CuAl2 [I4/mcm], Ag on Cu's site by r2SCAN meta-GGA (remark: not checked against measurements) -> formation energy relative to the most stable Ag site in the extreme Cu-rich limit, where a native defect has zero formation energy 0.85 eV, formation energy relative to the most stable Ag site in the extreme Al-rich limit, where a native defect has zero formation energy 0.00 eV, E_f − E_f,min for Ag sites at mid-range chemical potentials 0.18 eV